DFT results

rhombohedral V2Ta2C3 (space group R3m) / HSE06 hybrid DFT / calculated energy band gap: 0.00 eV
monoclinic Zr4Nb2B3C (space group C2) / PET-OMAD-S (machine-learned potential) / incompressibility: 147 GPa
rhombohedral In2LaRbI6 (space group R3) / r2SCAN meta-GGA / harmonic mean of the directional hole effective masses: 0.767 m0
orthorhombic CuCsS (space group Cmcm), -1.2% [010] uniaxial strain / r2SCAN meta-GGA / lowest zone-centre optic mode frequency (negative when imaginary): 30.98 cm-1 / mean high-frequency relative permittivity: 3.899 / direction-averaged n(0): 1.974
trigonal BTe (space group P-3m1) / rVV10 / lowest zone-centre optic mode frequency (negative when imaginary): 90.81 cm-1
rhombohedral ScLuSe2 (space group R3m) / PET-MAD-S 1.6 (machine-learned potential) / elastic stiffness constant C44: 66.48 GPa / polycrystalline Poisson's ratio ν (Hill average): 0.261 / polycrystalline longitudinal sound velocity: 4.537 km s⁻¹ / vt (polycrystal): 2.582 km s⁻¹ / elastic Debye temperature θD: 308.2 K
rhombohedral B2Ga2Al3As7 (space group R3m) / r2SCAN+D3(BJ) / harmonic mean of the directional hole effective masses: 0.183 m0
V2Mn3 (space group Fmmm) / HSE06 hybrid DFT / calculated energy band gap: 0.00 eV
cubic PdIn7Au4 (space group P-43m) / HSE06 hybrid DFT / D(E) averaged from about 0.4 eV below to about 0.4 eV above EF: 0.355 states/eV per atom
rhombohedral Hg5S2Se2Te (space group R3m) / r2SCAN meta-GGA (remark: without LO-TO splitting) / highest optical phonon frequency at Γ: 256 cm-1
orthorhombic CuLi4NCl2 (space group Immm) / MACE-MPA-0+D3(BJ) (machine-learned potential) / elastic Debye temperature θD: 412.6 K
monoclinic PtSiO3 (space group C2/m) / rVV10 / volume per atom: 12.4 Å³ per atom
rhombohedral NiIrSi4 (space group R-3m) / HSE06 hybrid DFT / incompressibility: 183 GPa
orthorhombic ZnMg2O3 (space group Immm) / r2SCAN meta-GGA / volume per atom: 10.5 Å³ per atom
monoclinic ZnCa2NAs (space group P21/m) / DFT (PBEsol) (remark: doubtful) / ε(0): 18.7
cubic SnIrMnTi (space group F-43m) / r2SCAN meta-GGA (remark: without LO-TO splitting) / highest optical phonon frequency at Γ: 246 cm-1